DFT results

r2SCAN+rVV10 gives Pb2K2CsBr7 (space group Imm2, orthorhombic) a nearest neighbours (Pb–Br) of 2.89 Å, a nearest neighbours (K–Br) of 3.07 Å and a nearest neighbours (Cs–Br) of 4.02 Å. r²SCAN gives Zn5Pt2La (space group Immm, orthorhombic) an energy of formation of -0.6 eV/atom. r²SCAN predicts that MnFeAl (space group P4/nmm) has a nearest neighbours (Fe–Fe) of 2.45 Å, a nearest neighbours (Fe–Al) of 2.56 Å and a nearest neighbours (Mn–Mn) of 2.61 Å. r²SCAN predicts that Sr2CuSn6 (space group Amm2) has a nearest neighbours (Cu–Sn) of 2.57 Å, a nearest neighbours (Sn–Sn) of 2.85 Å and a nearest neighbours (Sr–Sn) of 3.41 Å. r²SCAN gives ZrPdZn (space group P-62m) a unscreened plasma energy of free electrons of 3.42 eV, a least unscreened plasma energy over polarisations of 2.73 eV, a lowest plasmon of 13.28 eV, a plasmonic quality −ε1/ε2 at 633 nm of 0.05, a sunlight absorbed by an opaque piece of 41 % and a daylight through a 10 nm film of 21 %. r2SCAN+rVV10 gives InEuNa2Sb2 (space group Pmc21, orthorhombic) a states at Fermi level with spin-orbit coupling of 0.42 per eV per atom. r²SCAN gives Sn3Pd4Ge (space group Pm, monoclinic) an absorption of a small sphere in water (400 to 700 nm) of 15 μm²/μm³ and an absorption of a small sphere in water (700 to 1350 nm) of 4.9 μm²/μm³. r²SCAN predicts that LaAg4Au (space group F-43m) has a nearest neighbours (Ag–Ag) of 2.76 Å, a nearest neighbours (Ag–Au) of 3.26 Å and a nearest neighbours (La–Ag) of 3.26 Å. HSE gives TiSiTe (space group P4/nmm, tetragonal) a calculated band gap of 0.0 eV. r2SCAN+rVV10 predicts that AuIrBa4I2 (space group P2/m, monoclinic) has a nearest neighbours (Ba–Ir) of 3.03 Å, a nearest neighbours (Ba–Au) of 3.23 Å and a nearest neighbours (Ba–I) of 3.59 Å. r²SCAN gives ZnNiCo2C (space group P4/mmm, tetragonal) a width of hyperbolic range of 0.00 eV and a mean interband ε2 from 800 to 2500 nm of 35. r2SCAN+rVV10 shifted to the HSE06 gap predicts that Bi2AlNaK2 (space group Ibam, orthorhombic) has a refractive index at 589 nm (along a) of 3.69, a refractive index at 589 nm (along b) of 3.54 and a refractive index at 589 nm (along c) of 3.94. r2SCAN with spin–orbit coupling predicts that CdKGeAs2 (space group P-1, triclinic) has a valence spin splitting of 0.00 meV, a valence spin splitting coefficient α of 0.00 eV Å, a conduction spin splitting of 0.00 meV and a conduction spin splitting coefficient α of 0.00 eV Å. r2SCAN+rVV10 predicts that La4BaSe5 (space group C2/m, monoclinic) has an absorption of a small sphere in water (400 to 700 nm) of 22 μm²/μm³ and an absorption of a small sphere in water (700 to 1350 nm) of 28 μm²/μm³. r²SCAN predicts that Cu3Pd2Sr3 (space group Cmcm, orthorhombic) has an interband ε2 (3 eV) of 7.9 and an interband ε2 (5 eV) of 3.6. r²SCAN gives PaLi2Se3 (space group Immm, orthorhombic) a nearest neighbours (Li–Se) of 2.81 Å and a nearest neighbours (Pa–Se) of 2.85 Å.